## GeSb₂Te₄ (R3m), neutral Vac_Te defect (next to 3 Sb), 28-site supercell
r2SCAN+rVV10 results
average outward displacement of the defect's nearest neighbors: -0.097 angstrom
largest atomic shift in the host crystal: 0.155 angstrom

## nickel telluride NiTe₂ (Pa3̄), neutral Ni_Te defect, 24-site supercell
PBEsol results
average outward displacement of the defect's nearest neighbors: 0.045 angstrom
largest atomic shift in the host crystal: 0.306 angstrom

## LiAg2 (P2/m), neutral Ag vacancy (next to 10 Ag and 2 Li), 24-atom cell
LDA results
average outward displacement of the defect's nearest neighbors: -0.044 angstrom
largest atomic shift in the host crystal: 0.087 angstrom

## zirconium aluminum carbide Zr₅Al₂C₃ (R3̄m), neutral Vac_Zr defect (site 1 of 3), 30-site supercell
PBEsol results
average outward displacement of the defect's nearest neighbors: 0.154 angstrom
largest atomic shift in the host crystal: 0.156 angstrom